Calculated properties

TiAl3 (I4/mmm), Ta on Al's site, the lowest of the inequivalent sites by RPBE on r²SCAN geometries (remark: not checked against measurements) -> E_sol(Ta), μ_Ta = E_bulk(Ta), μ_Al = E_bulk(Al) 0.67 eV
(111) surface of iridium with 25% of its fcc hollows occupied by oxygen in a 2×2 superstructure, C atom (in C6H14NSi; bonded to 3 H and C; one of 4 alike) of reacted SiH3(NiPr2) (split into C6H14NSi (on Ir and O), 2 × H (on Ir) and OH (with O from the slab, with no bond to the surface)), 0.98 nm⁻² coverage by r²SCAN ΔSCF on r²SCAN+rVV10 geometries (remark: its lab check passed, but had no case like this; other products may be lower) -> C 1s core-level binding energy relative to E_F (calibrated against one experimental peak) 283.69 eV
InGaZnO4 (P2/m), In vacancy complexed with substitutional W on the In site (V(In)–W(In)), Ga and Zn ordered in rows, charge +2, spin 1, on the In site with 6 O at a mean 2.19 Å and the In site with 6 O at a mean 2.19 Å, about C2 symmetry, nucleus: O with 2 Ga at 1.87 to 2.20 Å and 2 Zn at 1.97 Å, 2.94 Å from the atom with the most spin, mean of 2 alike by HSE06 -> ¹⁷O Fermi contact term -1.84 MHz, oxygen-17 anisotropic hyperfine constant b, defined by A∥ = a + 2b -2.31 MHz, Voronoi atomic spin population ρ 0.023 electrons, PAW-sphere s spin population of the atom 0.001 electrons, integrated p spin density inside the atomic PAW sphere 0.022 electrons
NH2⁺ + InF + 2e⁻ fragmentation channel of gas-phase InF(NH2) under electron impact by r²SCAN-D4//ωB97X-D3(BJ) (remark: not checked against measurements) -> thermochemical onset at 0 K 11.97 eV
H3PO4-assisted hydrolysis of the Si–O bond in the SiO2 cluster model Si(OSiH3)2Cl-OSiH3 in aqueous solution, extra explicit waters: 3, etchant: 1 M, mechanism: associative by B3LYP-D4/C-PCM (remark: this method missed its lab check) -> Gibbs free energy at 25 °C of the upper point relative to the lower point (points taken from the ωB97M-V barrier) 89.7 kJ/mol
N-substituted o-ZrO2 (Pca2₁, polar) with N on 3.12% of anion sites and compensating vacancies on 1.56% of O sites, mechanically free, Zr32O61N2 cell, monodomain, long axis as 1, polarization as 3, sign of P taken from the fluorite reference by r²SCAN+rVV10 (remark: not checked against measurements) -> d33 -1.7 pm/V, d31 -1.8 pm/V, d32 -3.0 pm/V, d15 -2.2 pm/V, d24 8.6 pm/V, d33,f piezo coefficient of a clamped thin film (c-axis direction) -3.25 pm/V
ZnO, O vacancy (V(O)), charge 0, atom: O with 4 Zn at 1.96 to 1.98 Å, 5.2 Å from the defect by PBEsol ΔSCF on r²SCAN geometries (remark: such values missed their lab check) -> O 1s core-level shift relative to the perfect crystal 0.04 eV
bare α-Al2O3(0001), surface Al atom (bonded to 3 O, and to N of the adsorbate; 0.4 Å above the adsorbate-free surface's top heavy atom) beside intact adsorbed SiH2(NEt2)2, coverage 0.73 per nm² by HSE06 ΔSCF on r²SCAN+rVV10 geometries (remark: its lab check passed, but had no case like this; partly dissociated, with a bond stretched by over 18%; its calibration, in a metal, may not carry over) -> Al 2p3/2 core ionization energy (relative to the vacuum level of the surface with no adsorbate, calibrated using one experimental peak) 78.27 eV
neutral Ga atom interacting with a second neutral Ga atom in vacuum, zero of energy at infinitely separated atoms, lowest electronic state obtained by scalar-relativistic PBE0 (remark: not checked against measurements) -> E_int at R = 2 Å -0.328 eV, E_int at R = 2.2 Å -1.115 eV
amorphous Si2N2O slab bearing NH2 (1.7 nm⁻²), OH (3.4 nm⁻²) and NH (3.4 nm⁻²), reaction Ge2H6 → Ge2H5* + H* (with the H going to the surface's N or O, opening one of the surface's Si-N bonds), 1.18 nm² supercell, gas pressure 10 Pa by transition-state theory on rev-vdW-DF2//r²SCAN+rVV10 (remark: this method missed its lab check on sticking probabilities; an unconfirmed saddle; its edge-sharing tetrahedra may be unusually reactive; one patch of a glass that a learned potential made; the saddle may be that of another motion; the slab has a lower form; with estimated vibrations) -> activation energy of the reaction from the adsorbed state, from the local Arrhenius slope at 250 °C 1.46 eV, common logarithm of the forward reaction rate coefficient (per second, from the adsorbed state) at 250 °C -2.9, decadic logarithm of the reverse reaction rate constant, k in s⁻¹, at 250 °C 2.6, log10 of the one-way (forward) rate per site in s⁻¹ at 250 °C, with no reverse reaction -11.7
gaseous ScCl3(PH3), name: trichloro(phosphine)scandium by ωB97M-V//ωB97X-D3(BJ) -> contribution of scandium 3d atomic orbitals to the molecular orbital holding the excess electron in the relaxed anion 55 %, contribution of scandium 4s atomic orbitals to the molecular orbital holding the excess electron in the relaxed anion 12 %, contribution of hydrogen 1s atomic orbitals to the molecular orbital holding the excess electron in the relaxed anion 5 %, proportion of the added electron's orbital lying outside the occupied shells of the free atoms at the optimized anion geometry 22 %, r_rms of the extra electron's orbital in the relaxed anion 1.7 Å
dissociation of adsorbed CH2C(O)CH2O into adsorbed CH2C(CH2)O and O on Cu(111) by harmonic transition-state theory on optB88-vdW//rev-vdW-DF2 (remark: the same calculation in rev-vdW-DF2 missed its lab check on barriers) -> lg(k_fwd/s⁻¹) at 200 °C 3.1, lg(k_fwd/s⁻¹) at 300 °C 4.8, lg(k_fwd/s⁻¹) at 400 °C 6.1, 300 °C reverse rate constant per site at unit coverages, log10(k/s⁻¹) 7.0
amorphous In-Ga-Zn oxide (In:Ga:Zn = 3:1:1), In atom (bonded to 5 O at 2.06 to 2.17 Å), defect-free, quenched sample 4 by r2SCAN (remark: such values missed their lab check, which had only other elements; a learned potential made the glass) -> ¹¹⁵In quadrupole coupling C_Q (eQV_zz/h) 132 MHz, asymmetry η_Q of the quadrupole coupling tensor 0.42
Al on Mo's site in a stack of monoclinic HfO2(010) between Mo(110) electrodes, topmost electrode plane facing the oxide at interface 1, 10 Mo + 1 O ligands, N_s = 9.4×10¹³ cm⁻² by PBEsol (remark: one site in one model) -> net Bader charge of the Al atom 1.11 e
gaseous FeBr2(CO)2⁺, sextet, cation of: dibromodicarbonyliron by ωB97X-D3(BJ) (remark: a ground state's spin is unsure) -> Fe–Br distance (center to ligand) 2.220 Å, Fe–C distance (center to ligand) 2.217 Å, bond angle ∠(Br–Fe–Br) 123 °, smallest bromine–iron–carbon angle 106 °, maximum Br-Fe-C angle 107 °, bond angle ∠(C–Fe–C) 107 °
α-quartz SiO2, substitutional B on the Si site complexed with substitutional B on the Si site (B(Si)–B(Si)), charge -1, C1 symmetry, local vibrational mode: the 2nd highest of 3, shared by the defect's B and B, in a phonon gap by r2SCAN (remark: its lab check passed, but had no case like this; may lie within the host's longitudinal optical band) -> Δω_harm (¹¹B → ¹⁰B, both defect B atoms) 22.4 cm^-1
MoPt2Si3 (Pmc21), r2SCAN structure, axes a < c < b by HSE06 + Boltzmann transport with a constant mean free path (remark: not checked against measurements) -> three-axis-averaged transverse orbital Δρ/ρ(0) at Bℓ = 100 T nm (ℓ the mean free path) 0.65 %, three-axis-averaged transverse orbital Δρ/ρ(0) at Bℓ = 1000 T nm (ℓ the mean free path) 27 %, longitudinal orbital MR (three-axis average, field × mean free path = 100 T nm) 0.17 %, longitudinal orbital MR (three-axis average, field × mean free path = 1000 T nm) 6.4 %
TiSi2 (Fddd), freestanding (001) thin film (t = 0.64 nm), lattice parameters ordered a < b < c, thickness 3 atomic layers, top face covered with an ordered layer of adsorbed oxygen at 5.1 atoms/nm², [100] transport at 300 K by RPBE on rescaled r²SCAN geometries (remark: not checked against measurements) -> ballistic conductance per width G/W at -0.2 eV relative to the Fermi level 2.87 G₀/nm, ballistic conductance per width G/W at -0.1 eV relative to the Fermi level 2.62 G₀/nm, ballistic conductance per width G/W at +0.1 eV relative to the Fermi level 3.14 G₀/nm, ballistic conductance per width G/W at +0.2 eV relative to the Fermi level 4.06 G₀/nm
TaN (P-6m2), H randomly substituted for N, concentration 24% on the nitrogen sublattice, 11.8 per 100 sites overall by PBEsol (remark: many defects may have changed form on relaxing; not fully relaxed) -> closest H···H contact 1.84 Å, shortest H–N distance 2.14 Å, shortest H–Ta distance 1.86 Å, closest N···N contact 2.65 Å, shortest N–Ta distance 2.00 Å, closest Ta···Ta contact 2.43 Å
Ge_Zn with added H near the a-Al2O3/a-InGaZn4O7 interface, distance from interface 1 into the amorphous InGaZn4O7: 2.3 Å by HISS (remark: one site in one model; includes a wider rearrangement of the stack; not checked against measurements) -> binding energy of H relative to a free H atom (positive if bound), charge state +2 before and after binding 1.05 eV, H binding energy with E_F at the conduction band edge of a-InGaZn4O7 (free-atom reference, positive = bound) 2.64 eV
an O vacancy near the interface of HfO2/SiO2 on Si(001), 0.5 Å into the amorphous SiO2 from interface 2, the first interface of SiO2 with HfO2, at a site bonded to 2 Hf + 1 Si, Fermi level at the VBM of Si, against O2 molecules by HISS (remark: one site in one model; the defect moves or rebonds away from this site; not checked against measurements) -> ΔE_f, charge state +2 3.88 eV
gas-phase reaction HfF3 → HfF2 + F by ωB97M-V//PBE0-D3(BJ) (remark: not checked against measurements) -> Δ_rH(298 K) 638.0 kJ/mol
amorphous HfO2 on amorphous InGaZnO4, O atom (bonded to 1 Al at 1.82 Å, 1 Ga at 1.90 Å and 1 In at 2.27 Å; bonded to the added Al; 6.5 Å into the amorphous InGaZnO4 from the interface) at Al on Ga's site with added H (charge +1; 6.1 Å into the amorphous InGaZnO4 from the interface) in a stack by HSE06 (remark: one small model of the interface) -> IAO partial charge on O in the ground state -0.84 e
B2 ScPd, at the r2SCAN equilibrium geometry by PBEsol -> G/A (ballistic) across (001) 0.854 ×10¹⁵ S/m², G/A (ballistic) across (110) 0.967 ×10¹⁵ S/m², G/A (ballistic) across (111) 1.02 ×10¹⁵ S/m²
the aqueous equilibrium [Sn(H2O)5]²⁺ ⇌ [Sn(OH)(H2O)3]⁺ + H2O + H⁺ by LC-ωPBE-D3(BJ)/SMD//B3LYP-D4 with no outer waters and a literature proton hydration energy (remark: the same calculation in ωB97M-V/SMD missed its lab check; the method's mean absolute error on like measurements is 4.1 log units) -> −log₁₀ K_a (T = 25 °C) -1.0
gas-phase DEA channel Hf(OH)4 + e⁻ → Hf(OH)3 + OH⁻ by B2GP-PLYP-D3(BJ)//ωB97X-D3(BJ) (remark: not checked against measurements) -> thermochemical onset at 0 K 3.92 eV
a-InGaZnO (In:Ga:Zn = 2:3:1), O atom (neighbours Ga at 1.84 Å (which has 3 O), Ga at 1.88 Å (4 O), In at 2.48 Å (6 O); 3.01 Å from the defect) at an O vacancy (charge +1; the missing O was bonded to 1 In and 2 Ga; nearest metals Ga at 1.8 Å, In at 2.3 Å, Ga at 2.6 Å, Ga at 3.4 Å and Ga at 3.8 Å) by HSE06 on r²SCAN geometries (remark: not checked against measurements; a learned potential made the glass; this form is never the stable one in HSE06) -> one-third of the trace of the ¹⁷O hyperfine tensor -45.3 MHz, ¹⁷O HFC tensor principal value of least magnitude -31.8 MHz, ¹⁷O hyperfine principal value (intermediate in magnitude) -32.5 MHz, ¹⁷O hyperfine coupling A_zz (largest-magnitude principal value) -71.5 MHz
a-InGaZnO (In:Ga:Zn = 1:2:1), O atom (neighbours Ga at 1.92 Å (which has 4 O), In at 2.23 Å (4 O), In at 2.23 Å (6 O); 3.18 Å from the defect) at an O vacancy holding one H (charge 0; as H on metal; the missing O was bonded to 1 In and 2 Ga; nearest metals In at 1.5 Å, Ga at 1.8 Å, Zn at 2.3 Å, Ga at 2.8 Å and Zn at 3.7 Å) by LAK on r²SCAN geometries (remark: a learned potential made the glass; this form is never the stable one in HSE06) -> integrated s spin density within the atom's PAW sphere 0.005 electrons, p component of the local spin magnetization in the PAW sphere 0.086 electrons
bare GaN(10-10) surface, C atom (in C3H9Si; bonded to 3 H and Si; C-Si 1.86 Å; one of 2 alike) of the adsorbed product of the step SiMe3(NMe2) → SiMe3* + NMe2*, 1.01 nm⁻² coverage by HSE06 ΔSCF on r²SCAN+rVV10 geometries (remark: its lab check passed, but had no case like this; the product may have lower forms) -> C 1s core ionization energy (relative to the vacuum level of the surface with no adsorbate, calibrated using one experimental peak) 288.60 eV
gaseous Ti(NH2)(NMe2)2, name: amidobis(dimethylamido)titanium by ωB97M-V//ωB97X-D3(BJ) -> cation relaxation energy (E_relaxed − E_neutral geometry) -0.25 eV
bixbyite In2O3 (Ia-3), interstitial Co atom (Co(i)) by DD-RSH-CAM (remark: a lower state may be missing; this method missed its lab check on levels) -> 0–0 transition energy for electron capture starting from charge state +3 2.61 eV, E_rel (e⁻ capture at q = +3) 1.26 eV, mean energy of the phonons coupled to electron capture by a center of charge +3 59 meV, lower-bound Huang-Rhys factor for capture of an electron by the defect with charge +3 21.4, configuration-coordinate crossing-point barrier for electron capture by the +3 charge state 0.36 eV, vertical emission energy for radiative electron capture by the +3 state 1.35 eV
dissociation of BeBr2 into BeBr and Br in the gas phase by PBE0-D3(BJ)//ωB97X-D3(BJ) (remark: not checked against measurements) -> 0 K bond dissociation energy 4.72 eV